Relaxed structures from a DFT study of these cases:
- an O vacancy with added NH near the interface of amorphous Al2O3 on amorphous InGaZnO4
- an O vacancy near the interface of amorphous Al2O3 on amorphous InGaZnO4

They can include metastable forms and reference structures, such as a clean host or a free molecule. Learned potentials proposed many of the starting structures, and made any amorphous part.

A periodic cell (Al52Ga20HIn20NO157Zn20, charge +5, net moment 1 μB), relaxed in r2SCAN:
271
Lattice="11 0 0 0 11 0 0 0 25.6374" pbc="T T T"
O 0.262 9.908 0.224
Ga 8.272 3.65 0.306
O 7.536 9.451 0.258
In 2.556 3.931 0.531
Zn 6.883 0.231 0.58
O 5.643 7.173 0.614
Zn 3.522 0.566 0.677
O 9.014 5.235 0.978
Ga 5.698 5.296 1.023
In 9.409 9.044 0.967
In 10.965 6.111 1.108
In 3.562 7.475 1.089
O 5.907 3.201 1.214
O 1.398 7.71 1.155
O 3.859 5.333 1.438
Zn 10.921 2.922 1.65
O 0.428 0.993 1.73
O 3.131 2.192 1.725
O 9.018 2.599 1.692
O 3.311 9.921 1.714
Zn 1.451 9.647 1.785
O 0.938 4.476 2.193
O 5.859 0.268 2.346
O 9.669 7.487 2.453
O 8.866 10.473 2.486
Ga 5.77 2.096 2.604
O 6.432 5.633 2.785
Zn 8.447 5.764 2.765
Ga 10.395 0.315 3.036
O 4.312 7.758 3.092
Ga 2.848 2.057 3.504
O 0.42 9.741 3.462
Zn 8.815 2.828 3.59
In 4.203 9.934 3.574
Zn 4.925 4.767 3.779
O 1.064 6.715 3.803
O 4.608 2.723 3.944
Ga 10.743 7.978 3.868
In 7.39 10.824 3.9
O 7.09 1.976 3.986
Ga 1.346 4.874 3.992
O 9.36 4.577 4.141
In 6.049 7.381 4.221
Zn 2.898 7.128 4.261
O 1.577 3.014 4.364
O 2.954 0.523 4.547
O 10.05 1.398 4.478
O 3.215 5.195 4.597
O 5.955 9.507 4.61
O 7.973 7.093 4.881
Zn 1.498 10.168 5.038
O 2.913 8.881 5.089
O 6.215 4.469 5.34
Ga 5.853 2.667 5.475
O 10.656 8.297 5.674
Zn 0.344 2.97 5.798
In 8.304 5.199 5.76
O 8.338 10.26 5.75
O 0.945 4.965 5.999
O 5.053 6.923 6.062
In 9.8 0.562 6.432
In 2.912 4.254 6.535
In 8.734 8.254 6.511
Zn 3.101 1.085 6.596
O 6.85 1.59 6.584
Zn 0.381 6.683 6.65
O 4.379 2.599 6.744
O 0.765 10.831 6.704
In 3.901 8.397 6.855
O 9.974 2.617 7.065
O 4.379 10.53 7.083
Zn 5.73 5.589 7.294
O 9.504 6.389 7.291
In 6.678 10.648 7.297
O 1.747 2.602 7.352
O 7.467 4.643 7.575
O 1.79 7.83 7.589
O 7.155 8.681 7.757
Ga 0.895 9.445 7.905
In 8.026 2.665 7.952
O 4.144 4.726 8.197
O 8.57 0.555 8.258
Ga 4.617 2.883 8.716
O 10.237 9.19 8.714
In 0.253 3.092 8.844
Zn 8.511 5.7 8.868
O 4.3 8.463 8.954
Ga 4.113 10.378 8.955
O 2.161 9.986 9.206
O 3.789 1.241 9.267
O 6.115 6.21 9.277
O 6.469 2.625 9.426
O 9.261 3.802 9.457
O 5.973 10.444 9.483
Zn 2.382 7.871 9.562
In 6.4 8.257 9.653
O 0.151 1.244 9.915
In 9.52 10.947 9.953
Zn 2.001 0.68 10.082
Ga 4.711 5.438 10.162
O 8.45 7.117 10.249
Ga 10.077 8.001 10.187
O 1.372 4.016 10.353
O 0.661 7.18 10.434
Zn 6.001 1.038 10.533
O 4.388 3.639 10.496
O 3.275 6.55 10.684
In 7.923 3.276 10.943
O 8.065 1.132 11.14
Ga 2.805 3.251 11.303
O 9.813 9.466 11.374
In 1.444 5.742 11.711
O 2.491 1.505 11.76
N 10.644 1.621 11.921
O 3.334 9.358 11.892
O 10.278 2.729 11.992
O 5.475 5.973 11.972
Zn 7.5 6.416 11.967
Ga 4.291 7.555 11.976
O 5.91 8.572 11.952
H 8.089 1.068 12.123
O 5.254 1.136 12.269
O 8.149 4.622 12.388
Zn 4.888 10.302 12.567
O 2.732 4.383 12.727
Ga 9.768 8.905 13.12
Ga 1.499 1.208 13.199
O 8.264 7.783 13.23
Ga 2.215 8.969 13.328
Zn 4.461 4.9 13.371
O 3.199 7.232 13.411
O 0.479 8.124 13.389
O 0.206 5.449 13.456
Ga 5.954 1.895 13.745
O 7.847 1.983 13.711
Ga 6.669 8.455 13.84
O 5.941 3.717 13.852
O 1.414 10.613 13.928
Al 7.743 4.023 14.029
O 6.195 10.196 14.154
O 0.799 2.446 14.25
Al 10.965 3.988 14.358
Al 0.475 6.802 14.591
O 9.499 9.993 14.572
O 9.322 3.688 14.901
O 7.415 5.544 14.988
In 9.149 1.029 15.07
O 3.05 9.124 15.056
O 5.671 7.576 15.205
O 4.124 5.621 15.306
Al 3.587 7.411 15.291
O 5.286 1.426 15.423
O 1.899 6.614 15.547
O 10.098 7.156 15.598
O 3.009 3.312 15.792
Al 5.806 5.683 15.838
Al 1.924 10.3 15.751
Al 6.081 10.884 15.787
O 0.633 4.226 16.008
Al 9.778 8.924 16.048
Al 1.343 2.46 16.123
Al 2.469 4.981 16.052
Al 8.513 6.45 16.115
O 2.172 0.935 16.241
O 8.113 8.259 16.298
O 7.731 0.195 16.359
O 0.398 9.583 16.391
O 10.483 1.848 16.471
Al 4.529 2.72 16.459
Al 9.655 3.472 16.78
O 5.699 4.067 16.75
O 5.413 9.672 16.829
Al 6.474 8.213 16.967
O 8.833 5.051 17.189
O 7.981 2.697 17.268
O 6.667 6.38 17.327
O 3.847 7.57 17.259
O 2.647 10.088 17.624
Al 7.2 4.232 17.668
O 2.459 5.149 17.816
Al 7.797 1.068 17.913
Al 4.089 9.204 17.885
O 4.203 1.887 17.953
O 1.466 2.538 18.037
Al 0.896 9.516 18.128
Al 2.557 0.986 18.165
Al 2.676 6.791 18.375
O 10.238 3.44 18.526
O 1.319 7.873 18.549
O 10.136 9.04 18.6
O 6.357 0.459 18.678
Al 10.834 1.74 18.744
Al 1.128 4.257 18.687
O 6.713 8.458 18.728
O 0.836 0.172 18.821
O 9.277 0.758 18.794
O 0.064 5.673 18.878
Al 7.164 6.749 19.178
O 7.416 4.683 19.348
Al 9.403 4.99 19.262
O 8.9 6.772 19.31
Al 10.649 7.368 19.292
Al 5.01 1.446 19.526
O 4.483 9.261 19.64
Al 9.419 10.235 19.704
Al 6.305 9.902 19.844
O 3.257 0.789 19.898
O 3.412 6.675 19.968
O 5.896 6.331 20.34
O 1.861 4.192 20.355
O 0.43 1.878 20.472
O 5.922 2.744 20.454
O 7.925 10.153 20.535
Al 0.946 0.151 20.743
Al 6.092 4.568 20.814
Al 4.801 7.697 20.773
O 1.988 9.681 20.82
O 5.488 0.288 20.921
O 9.737 4.659 20.97
O 0.055 7.406 21.015
Al 3.686 10.362 20.994
Al 2.916 5.425 21.104
O 10.402 10.346 21.106
Al 1.283 2.957 21.511
O 6.167 8.723 21.459
O 4.346 4.532 21.668
Al 6.55 1.614 21.827
Al 1.608 8.123 21.778
Al 0.029 5.726 21.852
O 3.576 8.258 22.006
O 8.217 2.302 22.231
O 1.799 6.255 22.181
Al 7.547 9.575 22.167
O 7.147 4.82 22.301
Al 8.818 4.141 22.403
O 0.978 0.431 22.546
O 2.673 2.424 22.525
O 0.439 3.96 22.649
O 3.807 10.88 22.787
Al 10.575 10.208 22.891
O 6.96 0.079 23.026
Al 4.11 3.341 22.958
O 9.027 9.041 23.011
O 5.57 2.356 23.147
O 9.764 5.875 23.13
Al 2.438 0.829 23.327
O 0.744 8.827 23.273
O 5.002 6.444 23.567
Al 4.127 7.918 23.634
Al 6.546 5.741 23.697
Al 5.306 10.83 23.737
Al 8.676 1.678 23.842
Al 9.259 7.415 23.76
O 9.973 0.504 24.196
O 9.287 3.482 24.188
O 7.561 7.131 24.211
O 5.352 9.124 24.239
Al 0.065 3.943 24.335
O 4.043 3.466 24.733
O 2.833 8.066 24.797
O 2.12 0.557 24.994
Al 5.701 2.645 25.03
Al 1.046 8.382 24.998
O 6.644 4.566 25.08
O 5.167 0.804 25.243
O 7.489 1.925 25.176
O 1.029 5.138 25.198
O 10.282 7.63 25.209
Al 6.532 8.208 25.185
O 0.537 2.595 25.377
Al 0.409 0.76 25.495

A periodic cell (Al52Ga20HIn20NO157Zn20, charge +4, net moment 2 μB), relaxed in r2SCAN:
271
Lattice="11 0 0 0 11 0 0 0 25.6374" pbc="T T T"
O 7.553 9.459 0.247
O 0.275 9.913 0.223
Ga 8.284 3.656 0.313
In 2.564 3.936 0.53
Zn 6.898 0.235 0.598
O 5.658 7.181 0.613
Zn 3.537 0.567 0.685
O 9.019 5.245 0.98
Ga 5.707 5.303 1.026
In 9.421 9.05 0.973
In 10.973 6.117 1.109
In 3.577 7.487 1.092
O 1.409 7.715 1.145
O 5.914 3.201 1.216
O 3.866 5.344 1.421
O 0.428 0.992 1.733
O 3.136 2.196 1.723
O 9.029 2.609 1.699
Zn 10.933 2.922 1.661
O 3.321 9.915 1.711
Zn 1.458 9.646 1.792
O 0.947 4.484 2.178
O 5.866 0.269 2.35
O 9.671 7.49 2.453
O 8.861 10.483 2.481
Ga 5.775 2.098 2.611
O 6.437 5.636 2.784
Zn 8.451 5.764 2.775
Ga 10.394 0.314 3.043
O 4.326 7.756 3.095
Ga 2.847 2.062 3.505
O 0.416 9.736 3.458
Zn 8.819 2.83 3.604
In 4.208 9.936 3.58
Zn 4.939 4.77 3.792
O 1.075 6.716 3.767
O 4.608 2.724 3.943
Ga 10.746 7.969 3.875
In 7.402 10.831 3.925
O 7.094 1.979 3.986
Ga 1.347 4.875 3.985
O 9.357 4.584 4.146
In 6.056 7.384 4.242
O 1.54 3.006 4.322
Zn 2.906 7.12 4.261
O 2.956 0.523 4.535
O 10.035 1.389 4.482
O 3.215 5.183 4.588
O 5.959 9.51 4.613
O 7.973 7.089 4.909
Zn 1.503 10.178 5.031
O 2.91 8.878 5.074
O 6.224 4.465 5.331
Ga 5.844 2.67 5.487
O 10.647 8.267 5.673
Zn 0.323 2.976 5.78
In 8.307 5.188 5.782
O 8.348 10.256 5.764
O 0.943 4.971 5.975
O 5.029 6.914 6.061
In 9.787 0.585 6.468
In 2.906 4.256 6.541
In 8.741 8.257 6.549
Zn 3.078 1.099 6.635
O 6.841 1.584 6.579
O 4.376 2.604 6.749
Zn 0.367 6.668 6.669
O 0.75 10.82 6.682
In 3.883 8.4 6.854
O 9.914 2.66 7.027
O 4.35 10.53 7.083
O 1.724 2.604 7.292
Zn 5.71 5.606 7.325
O 9.494 6.37 7.316
In 6.662 10.652 7.32
O 7.436 4.638 7.583
O 1.779 7.827 7.57
O 7.128 8.677 7.759
Ga 0.878 9.447 7.897
In 7.983 2.659 7.993
O 4.125 4.722 8.204
O 8.527 0.546 8.264
Ga 4.611 2.88 8.739
O 10.197 9.149 8.652
In 0.224 3.062 8.826
Zn 8.475 5.662 8.892
O 4.283 8.458 8.947
Ga 4.077 10.377 8.96
O 3.73 1.242 9.238
O 2.139 9.95 9.211
O 6.071 6.213 9.285
O 6.453 2.626 9.468
O 9.246 3.782 9.471
Zn 2.363 7.857 9.547
O 5.926 10.453 9.492
O 0.132 1.15 9.602
In 6.37 8.258 9.658
In 9.546 10.937 9.939
Zn 1.92 0.679 10.039
Ga 10.046 7.972 10.135
Ga 4.686 5.42 10.191
O 8.416 7.102 10.235
O 1.34 3.999 10.326
O 0.623 7.141 10.373
Zn 5.957 1.057 10.544
O 4.326 3.623 10.506
O 3.246 6.555 10.689
O 8.013 0.999 11.126
In 8.118 3.137 11.065
Ga 2.743 3.211 11.318
O 9.82 9.424 11.332
O 2.318 1.483 11.736
In 1.395 5.714 11.66
Zn 7.477 6.389 11.945
O 5.896 8.586 11.933
O 3.322 9.358 11.897
O 5.45 5.987 11.969
Ga 4.272 7.57 11.964
H 8.047 0.866 12.092
O 10.146 2.531 12.181
O 5.169 1.169 12.27
O 8.111 4.616 12.394
N 10.323 1.366 12.566
Zn 4.862 10.322 12.571
O 2.706 4.405 12.697
Ga 9.773 8.883 13.082
Ga 1.295 1.167 13.166
O 8.256 7.774 13.2
Ga 2.223 8.975 13.349
Zn 4.404 4.949 13.375
O 0.196 5.441 13.437
O 3.237 7.247 13.437
O 0.494 8.111 13.36
Ga 5.862 1.969 13.731
O 7.74 2.056 13.698
Ga 6.664 8.456 13.805
O 5.876 3.787 13.908
Al 7.72 4.014 14.034
O 1.434 10.603 13.966
O 6.195 10.198 14.123
O 0.968 2.53 14.264
Al 10.981 3.97 14.336
O 9.504 9.981 14.525
Al 0.486 6.789 14.565
In 9.173 1.064 14.942
O 9.331 3.658 14.879
O 7.439 5.54 14.999
O 3.065 9.131 15.081
O 5.7 7.582 15.202
O 4.128 5.641 15.338
Al 3.6 7.422 15.302
O 5.271 1.435 15.42
O 1.9 6.624 15.543
O 10.108 7.163 15.564
Al 6.103 10.903 15.748
O 3.03 3.34 15.834
Al 5.822 5.675 15.829
Al 1.934 10.315 15.758
O 0.619 4.242 16.016
Al 9.794 8.935 15.989
Al 1.375 2.471 16.107
Al 2.469 4.999 16.065
Al 8.535 6.458 16.112
O 7.76 0.234 16.29
O 2.196 0.943 16.273
O 8.145 8.269 16.308
O 10.503 1.844 16.419
O 0.399 9.592 16.4
Al 4.547 2.732 16.47
Al 9.691 3.472 16.754
O 5.719 4.073 16.767
O 5.443 9.694 16.814
Al 6.495 8.222 16.947
O 8.864 5.059 17.185
O 8.011 2.711 17.261
O 6.688 6.389 17.321
O 3.868 7.585 17.266
O 2.659 10.088 17.639
Al 7.232 4.238 17.66
O 2.462 5.17 17.827
Al 7.834 1.07 17.863
Al 4.117 9.223 17.872
O 4.226 1.895 17.963
O 1.479 2.547 18.042
Al 0.904 9.52 18.134
Al 2.574 0.995 18.166
Al 2.695 6.81 18.38
O 10.257 3.443 18.517
O 1.333 7.878 18.558
O 10.164 9.048 18.646
O 6.4 0.47 18.664
Al 10.855 1.747 18.74
Al 1.136 4.265 18.685
O 6.725 8.468 18.716
O 0.853 0.178 18.832
O 9.299 0.763 18.778
O 0.076 5.68 18.896
Al 7.179 6.759 19.163
O 7.435 4.687 19.343
Al 9.417 4.993 19.255
O 8.912 6.777 19.314
Al 10.661 7.378 19.304
Al 5.042 1.453 19.518
O 4.504 9.275 19.635
Al 9.439 10.255 19.71
Al 6.33 9.914 19.829
O 3.277 0.8 19.903
O 3.432 6.685 19.971
O 5.916 6.34 20.334
O 1.877 4.199 20.357
O 0.443 1.888 20.476
O 5.942 2.752 20.458
O 7.943 10.161 20.536
Al 0.963 0.161 20.747
Al 6.114 4.577 20.805
Al 4.821 7.708 20.766
O 2.004 9.69 20.829
O 5.514 0.296 20.91
O 9.75 4.661 20.968
O 0.069 7.413 21.027
Al 3.705 10.374 20.988
Al 2.934 5.432 21.101
O 10.412 10.372 21.12
Al 1.3 2.965 21.511
O 6.185 8.729 21.456
O 4.365 4.539 21.666
Al 6.568 1.621 21.826
Al 0.045 5.729 21.849
Al 1.625 8.129 21.781
O 3.595 8.262 22.005
O 8.233 2.308 22.235
O 1.817 6.259 22.181
Al 7.563 9.582 22.163
O 7.162 4.826 22.301
Al 8.834 4.147 22.403
O 2.69 2.432 22.526
O 0.998 0.44 22.553
O 0.452 3.963 22.65
O 3.83 10.892 22.784
Al 10.592 10.219 22.897
O 6.976 0.085 23.025
Al 4.129 3.348 22.956
O 9.041 9.047 23.012
O 5.587 2.36 23.149
O 9.777 5.88 23.128
Al 2.459 0.838 23.329
O 0.76 8.836 23.276
O 5.016 6.447 23.57
Al 4.143 7.922 23.633
Al 6.561 5.743 23.698
Al 5.325 10.836 23.739
Al 8.689 1.685 23.846
Al 9.273 7.42 23.758
O 9.988 0.512 24.199
O 9.3 3.488 24.192
O 7.575 7.134 24.209
O 5.368 9.128 24.236
Al 0.078 3.947 24.337
O 4.056 3.468 24.731
O 2.849 8.074 24.794
O 2.137 0.563 24.996
Al 5.713 2.648 25.035
Al 1.06 8.387 25
O 6.655 4.57 25.082
O 5.182 0.806 25.245
O 7.503 1.929 25.18
O 1.037 5.147 25.192
O 10.292 7.637 25.209
Al 6.548 8.213 25.183
O 0.551 2.6 25.38
Al 0.425 0.765 25.5

A periodic cell (Al52Ga20HIn20NO157Zn20, charge +5, net moment 1 μB), relaxed in r2SCAN:
271
Lattice="11 0 0 0 11 0 0 0 25.6374" pbc="T T T"
O 0.27 9.917 0.225
Ga 8.277 3.669 0.324
O 7.546 9.468 0.255
In 2.561 3.943 0.542
Zn 6.908 0.252 0.608
O 5.65 7.181 0.611
Zn 3.538 0.574 0.697
Ga 5.698 5.306 1.043
O 9.011 5.255 0.988
In 9.415 9.054 0.978
In 10.97 6.119 1.11
In 3.572 7.495 1.087
O 1.407 7.719 1.141
O 5.911 3.211 1.23
O 3.857 5.355 1.426
O 0.429 0.999 1.739
O 3.142 2.202 1.736
O 9.026 2.614 1.7
Zn 10.929 2.928 1.663
O 3.323 9.914 1.71
Zn 1.459 9.652 1.79
O 0.948 4.484 2.182
O 5.863 0.274 2.358
O 9.674 7.492 2.453
O 8.858 10.489 2.484
Ga 5.764 2.102 2.622
O 6.431 5.637 2.802
Zn 8.448 5.773 2.785
Ga 10.395 0.315 3.043
O 4.331 7.763 3.095
Ga 2.84 2.057 3.514
O 0.419 9.739 3.457
Zn 8.813 2.829 3.604
In 4.203 9.937 3.583
Zn 4.949 4.765 3.817
O 1.083 6.715 3.774
Ga 10.754 7.969 3.868
In 7.396 10.834 3.926
O 7.088 1.983 3.997
O 4.601 2.715 3.968
Ga 1.356 4.875 3.99
O 9.358 4.579 4.152
O 1.544 3.01 4.34
Zn 2.916 7.117 4.259
In 6.052 7.395 4.253
O 2.938 0.514 4.54
O 10.036 1.39 4.483
O 3.223 5.181 4.599
O 5.95 9.523 4.636
O 7.976 7.09 4.897
Zn 1.489 10.139 5.05
O 2.918 8.87 5.083
O 6.212 4.452 5.371
Ga 5.838 2.651 5.506
O 10.666 8.285 5.665
Zn 0.33 2.991 5.796
In 8.304 5.195 5.778
O 8.352 10.25 5.761
O 0.959 4.974 5.992
O 5.038 6.907 6.077
In 9.807 0.559 6.447
In 2.919 4.246 6.546
In 8.756 8.254 6.534
Zn 3.054 1.075 6.603
O 6.849 1.568 6.588
Zn 0.394 6.687 6.663
O 0.781 10.828 6.712
O 4.371 2.569 6.782
In 3.893 8.399 6.862
O 9.966 2.612 7.064
O 4.329 10.536 7.114
O 1.746 2.594 7.317
Zn 5.725 5.581 7.327
O 9.518 6.378 7.298
In 6.669 10.636 7.319
O 7.471 4.635 7.592
O 1.79 7.849 7.588
O 7.14 8.661 7.744
Ga 0.902 9.468 7.946
In 8.014 2.649 7.968
O 4.131 4.697 8.226
O 8.564 0.543 8.263
O 10.216 9.159 8.673
Ga 4.581 2.848 8.764
In 0.277 3.009 8.851
Zn 8.552 5.65 8.877
O 4.288 8.448 8.96
Ga 4.079 10.367 8.986
O 6.077 6.195 9.288
O 2.141 9.952 9.283
O 3.78 1.211 9.396
O 6.451 2.621 9.446
O 9.268 3.757 9.465
O 5.959 10.423 9.483
Zn 2.375 7.833 9.557
In 6.388 8.236 9.641
O 0.211 1.139 9.81
In 9.53 10.937 9.953
Ga 10.064 7.963 10.142
Ga 4.682 5.399 10.168
O 8.437 7.079 10.232
Zn 1.994 0.549 10.35
O 1.38 3.936 10.374
O 0.634 7.11 10.378
Zn 5.945 1.028 10.532
O 4.347 3.61 10.545
O 3.251 6.518 10.694
In 7.946 3.223 10.972
O 8.02 1.071 11.123
O 9.801 9.418 11.327
Ga 2.781 3.176 11.385
In 1.405 5.682 11.679
N 10.591 1.58 11.859
O 10.229 2.688 11.889
O 3.359 9.333 11.86
O 2.466 1.471 11.97
O 5.469 5.95 11.973
Zn 7.503 6.396 11.955
Ga 4.304 7.533 11.956
O 5.923 8.55 11.96
H 8.057 0.978 12.098
O 5.25 1.117 12.298
O 8.128 4.601 12.402
Zn 4.905 10.275 12.574
O 2.693 4.365 12.776
Ga 9.794 8.887 13.072
O 8.279 7.758 13.226
Ga 2.178 8.904 13.239
O 0.457 8.008 13.303
Zn 4.44 4.899 13.357
O 0.149 5.401 13.427
O 3.218 7.211 13.396
Ga 1.741 1.144 13.591
O 7.845 2.01 13.708
O 1.212 10.428 13.747
Ga 5.955 1.9 13.754
Ga 6.688 8.438 13.833
O 5.912 3.723 13.898
Al 7.721 4.014 14.043
O 0.511 2.345 14.171
O 6.226 10.183 14.153
Al 10.902 3.953 14.325
O 9.464 9.986 14.51
Al 0.442 6.751 14.553
In 9.248 1.06 14.988
O 9.282 3.689 14.958
O 7.415 5.537 15.013
O 3.012 9.109 15.002
O 5.668 7.571 15.211
O 4.114 5.623 15.326
Al 3.568 7.41 15.256
O 2.193 0.97 15.48
O 5.329 1.427 15.453
O 1.875 6.596 15.508
O 10.09 7.17 15.584
Al 1.847 10.263 15.604
O 3.016 3.298 15.806
Al 5.8 5.67 15.838
Al 6.153 10.892 15.774
O 0.65 4.19 15.956
Al 2.465 4.973 16.02
Al 9.731 8.941 15.973
Al 1.335 2.433 16.065
Al 8.512 6.457 16.123
O 7.81 0.233 16.327
O 8.095 8.262 16.302
O 0.34 9.651 16.372
O 10.509 1.826 16.527
Al 4.543 2.706 16.475
Al 9.665 3.475 16.791
O 5.699 4.058 16.782
O 5.429 9.705 16.814
Al 6.438 8.207 16.959
O 8.865 5.074 17.223
O 3.796 7.66 17.223
O 8.019 2.733 17.329
O 6.661 6.37 17.336
O 2.636 10.341 17.471
Al 7.208 4.262 17.686
O 2.446 5.173 17.786
Al 4.03 9.317 17.805
Al 7.841 1.08 17.893
O 1.528 2.437 17.946
O 4.193 1.863 17.98
Al 0.849 9.578 18.091
Al 2.667 6.83 18.341
Al 2.594 1.023 18.402
O 10.351 3.477 18.51
O 1.351 7.967 18.521
O 10.145 9.085 18.634
O 6.394 0.481 18.659
Al 10.852 1.736 18.717
Al 1.127 4.285 18.663
O 6.694 8.459 18.72
O 9.301 0.781 18.819
O 0.867 0.174 18.878
O 0.096 5.735 18.873
Al 9.426 5.042 19.246
Al 7.172 6.765 19.183
O 8.912 6.815 19.309
Al 10.66 7.423 19.294
O 7.438 4.718 19.363
Al 5.075 1.46 19.547
O 4.444 9.322 19.578
Al 9.421 10.264 19.736
Al 6.304 9.913 19.816
O 3.411 6.692 19.93
O 3.295 0.841 20.02
O 1.884 4.188 20.316
O 5.894 6.346 20.336
O 0.468 1.9 20.454
O 5.959 2.761 20.462
O 7.92 10.147 20.528
Al 4.793 7.718 20.722
Al 0.93 0.17 20.803
Al 6.108 4.589 20.822
O 5.524 0.296 20.915
O 1.991 9.721 20.859
O 9.757 4.682 20.95
O 0.067 7.446 21.011
Al 3.708 10.352 21.044
Al 2.93 5.436 21.071
O 10.384 10.386 21.149
O 6.14 8.748 21.422
Al 1.298 2.984 21.509
O 4.351 4.538 21.651
Al 6.574 1.627 21.849
Al 0.036 5.757 21.843
Al 1.609 8.151 21.785
O 3.591 8.293 21.981
O 1.813 6.271 22.148
O 8.239 2.32 22.243
Al 7.526 9.585 22.161
O 7.161 4.839 22.306
Al 8.839 4.173 22.401
O 2.675 2.451 22.538
O 0.971 0.466 22.587
O 0.443 3.986 22.64
O 3.824 10.908 22.812
Al 10.558 10.225 22.931
O 6.957 0.09 23.026
Al 4.12 3.364 22.964
O 9.009 9.053 23.015
O 9.76 5.903 23.105
O 5.582 2.38 23.153
Al 2.448 0.858 23.348
O 0.739 8.842 23.279
O 5 6.446 23.546
Al 4.14 7.927 23.618
Al 6.546 5.748 23.707
Al 9.254 7.43 23.765
Al 5.32 10.845 23.765
Al 8.699 1.716 23.861
O 9.97 0.517 24.221
O 9.305 3.511 24.193
O 7.56 7.138 24.216
O 5.369 9.128 24.228
Al 0.086 3.949 24.336
O 4.048 3.476 24.738
O 2.842 8.078 24.777
O 2.136 0.568 25.012
Al 5.71 2.665 25.044
Al 1.054 8.39 25.002
O 6.642 4.575 25.089
O 7.501 1.948 25.184
O 1.035 5.154 25.191
O 10.282 7.642 25.209
Al 6.543 8.221 25.193
O 5.185 0.82 25.26
O 0.55 2.603 25.379
Al 0.423 0.769 25.512
